## FePt₃Sb₈ (space group #10)
DFT-r2SCAN results
electrons per atom (filled shells, Sb 5p): 3.3
band centre from the Fermi level (filled shells, Sb 5p): -3.42 eV

## Zr₂CrIn (space group #123)
DFT-r2SCAN results
electrons per atom (filled shells, Zr 4d): 3.1
band centre from the Fermi level (filled shells, Zr 4d): -1.82 eV
electrons per atom (filled shells, Cr 3d): 5.1
band centre from the Fermi level (filled shells, Cr 3d): -1.56 eV
electrons per atom (filled shells, In 5s): 1.1
band centre from the Fermi level (filled shells, In 5s): -6.20 eV

## LiCm₂RuO₆ (space group #14)
DFT-r2SCAN results
electrons per atom (filled shells, Cm 6d): 1.2
band centre from the valence band top (filled shells, Cm 6d): -3.51 eV
electrons per atom (filled shells, Cm 5f): 7.1
band centre from the valence band top (filled shells, Cm 5f): -1.08 eV
electrons per atom (filled shells, Ru 4d): 5.6
band centre from the valence band top (filled shells, Ru 4d): -4.19 eV

## KAuTe (space group P63/mmc)
r²SCAN+rVV10 results
electrons per atom (filled shells, Te 5p): 4.8
band centre from the Fermi level (filled shells, Te 5p): -3.18 eV

## KTlMn2Cl6 (space group C2/c)
r²SCAN+U+rVV10 results
electrons per atom (filled shells, K 3p): 6.0
band centre from the valence band top (filled shells, K 3p): -11.27 eV
electrons per atom (filled shells, Tl 6s): 2.0
band centre from the valence band top (filled shells, Tl 6s): -2.78 eV
electrons per atom (filled shells, Tl 6p): 0.7
electrons per atom (filled shells, Mn 3d): 5.2

## SrAlF₅ (space group #14)
DFT-r2SCAN results
electrons per atom (filled shells, Al 3p): 0.5
band centre from the valence band top (filled shells, Al 3p): -3.00 eV
electrons per atom (filled shells, F 2p): 5.7
band centre from the valence band top (filled shells, F 2p): -1.59 eV

## NaInCl₃ (space group #146)
r²SCAN+rVV10 results
electrons per atom (filled shells, In 5s): 1.4
band centre from the valence band top (filled shells, In 5s): -3.13 eV
electrons per atom (filled shells, In 5p): 1.1
electrons per atom (filled shells, Cl 3p): 5.5
band centre from the valence band top (filled shells, Cl 3p): -2.63 eV

## Sc4PdGa2Al (space group R-3m)
DFT-r2SCAN results
electrons per atom (filled shells, Sc 3d): 1.9
band centre from the Fermi level (filled shells, Sc 3d): -2.10 eV
electrons per atom (filled shells, Pd 4d): 9.2
band centre from the Fermi level (filled shells, Pd 4d): -3.64 eV
electrons per atom (filled shells, Ga 4s): 1.2
band centre from the Fermi level (filled shells, Ga 4s): -6.80 eV